First-principles data

At the DFT-PBE level, hexagonal Cr₂CO (No. 187) (remark: doubtful) shows a cell parameter a of 2.718 Å, a c of 5.321 Å, a crystallographic density Dx of 6.440 g/cm3 and a nearest-neighbor distance averaged over all atoms of 2.032 Å.